DFT results

hexagonal Ti2Co2SiGe (P-6m2, #187), with the lattice vectors of Co2Ni2SiGe / DFT (r2SCAN) / density of states within about 0.2 eV of the Fermi level: 0.845 states/eV per atom / spin polarisation near the Fermi level: -28.05 % / largest spin moment on one atom: 1.484 μB
ZrTi3N4 (Pm-3m) / DFT (PBEsol) / elastic Debye temperature: 849.0 K